At the r2SCAN+rVV10 level, an O atom (bonded to Ru, and to Hf of the surface) of intact adsorbed RuO4 on aminated monoclinic HfO2(001) slab with 3.8 NH2 and 3.8 OH per nm², both in bridge sites (coverage 0.95 per nm²) (remark: the surface is metastable, as it has a lower form) shows a bond length O-Ru of 1.71 Å, a bond length O-Hf (to the surface) of 2.38 Å and a height above the adsorbate-free surface's top heavy atom of 0.8 Å.
At the r2SCAN+rVV10 level, an O atom (in HO2Ru; bonded to Ru) of reacted RuO4 (split into HORu (with H from the slab, on C) and 3 × O (on Si)) on Si(111) slab with every first-layer Si terminated by a single CH3 (coverage 0.87 per nm²) (remark: other products may be lower) shows a bond length O-Ru of 1.67 Å and a height above the adsorbate-free surface's top heavy atom of 1.8 Å.